| compound | symmetry | functional | lowest ω_opt(Γ) (< 0 if imaginary) [cm^-1] |
|---|---|---|---|
| trigonal InB3N3As | P3m1 | r²SCAN | 14.39 |